Within DFT (r2SCAN), Ra₃Ba₁₃O₁₆ (No. 229) is found to have a shear modulus G of 36 GPa and a modulus of elasticity of 93 GPa. Within DFT (r2SCAN), Sc2HfC3 (Immm) is found to have a shear modulus G of 114 GPa and a modulus of elasticity of 284 GPa.